Within HSE, a Ga vacancy near the interface of Al2SiO5 on GaN(0001) (1.5 Å into the GaN from interface 2, the N face, (000-1), of GaN against Al2SiO5, at a site bonded to 4 N) (remark: one site in one model; a metastable level; the defect moves or rebonds away from this site; this method missed its lab check) is found to have an E(+2/-1) − EV, with EV of GaN of 1.86 eV, an E(+1/0) − EV, with EV of GaN of 2.29 eV, a trap level (+1/0) below EC of GaN of 0.92 eV, a defect level (+1/0) above EV of a-Al2SiO5 of 3.24 eV and a (+1/0) charge transition level below the CBM of amorphous Al2SiO5 of 2.48 eV.
Within r²SCAN, Si on Ga's site with added H near the interface of Al2O3 on GaN(0001) (0.9 Å into the GaN from interface 1, the Ga face, (0001), of GaN against Al2O3) (remark: one site in one model; a metastable level in HSE06; the passivant doesn't stay bonded at the defect; the same calculation in HSE06 missed its lab check) is found to have an E(+1/0) − EV, with EV of GaN of 0.64 eV.
Within r²SCAN, a Ga-site vacancy close to the SiO2/GaN(1-100) interface (z = 0.6 Å into GaN, with z = 0 at interface 2, site surrounded by 3 N and 1 O nearest neighbours) (remark: one site in one model; a metastable level in HSE06; a nearby site is lower; a lower state of another sort isn't counted; includes a wider rearrangement of the stack; not converged with the cell's size; the same calculation in HSE06 missed its lab check) is found to have an E(-1/-2) − EV, with EV of GaN of 2.16 eV.
Within HSE, Mg_Ga near the interface of the Si3N4-capped polar faces of GaN (0.9 Å from the Si3N4/Ga-face GaN(0001) interface (interface 1), on the GaN side) (remark: one site in one model; this method missed its lab check) is found to have an E(0/-1) − EV, with EV of GaN of 1.00 eV.